Calculated properties

Ru2Al3 (I4/mmm), Zn diffusion via vacancies, Ru-site substitutional–vacancy pair, vacancy also on the Ru site by optB86b-vdW on r2SCAN geometries (remark: not checked against measurements) -> impurity–vacancy binding energy (positive if attractive) 0.39 eV
vanadium aluminium carbide (P63/mmc), Os diffusion via vacancies, Al-site substitutional–vacancy pair, vacancy also on the Al site by RPBE on r2SCAN geometries (remark: not checked against measurements) -> impurity–vacancy binding energy (positive if attractive) -0.03 eV
tantalum diboride (P6/mmm), Ru diffusion via vacancies, Ta-site substitutional–vacancy pair, vacancy also on the Ta site by RPBE on r2SCAN geometries (remark: not checked against measurements) -> impurity–vacancy binding energy (positive if attractive) -0.03 eV
hafnium(III) nitride (Fm-3m), Y diffusion via vacancies, Hf-site substitutional–vacancy pair, vacancy also on the Hf site by PBEsol on r2SCAN geometries (remark: not checked against measurements) -> impurity–vacancy binding energy (positive if attractive) 0.03 eV